First-principles data

Task: estimate the DFT (PBEsol) result for Cu4ZnCdPb2Te8 (Amm2).
Answer: atomic volume 29.6 A^3/atom

Task: estimate the HSE06 hybrid DFT result for Sr3LiIn2 (P2/m).
Answer: atomic volume 34.8 A^3/atom

Task: estimate the r2SCAN meta-GGA result for Zr2Co2Al (P4/mbm).
Answer: atomic volume 15.9 A^3/atom

Task: estimate the r2SCAN+rVV10 result for FeTi2Si2 (P4/mbm).
Answer: atomic volume 13.9 A^3/atom

Task: estimate the PET-OMat-S (machine-learned potential) result for Ba2AgSn2 (C2/m).
Answer: atomic volume 34.7 A^3/atom

Q: What does r2SCAN meta-GGA give for Li2SiS3 (Imm2)?
A: The atomic volume is 19.2 A^3/atom.

Q: What does r2SCAN meta-GGA give for Ge2SeO3 (P21)?
A: The atomic volume is 18.2 A^3/atom.

Task: estimate the r2SCAN meta-GGA result for Zn4In4Ga3Ge (P1).
Answer: atomic volume 19.9 A^3/atom